DFT results

Crystal & Symmetry & Method & Result \\
\hline
K$_4$ZnBiSb & R3m, no. 160 & PBEsol & cell volume per atom 42.6 A^3/atom \\
Pt$_4$Pd$_5$Au$_3$ & Cm, no. 8 & PBEsol & transverse sound velocity v$_t$ of the polycrystalline aggregate 1.798 km s⁻¹; elastic-constant Debye temperature T$_D$ 243.9 K \\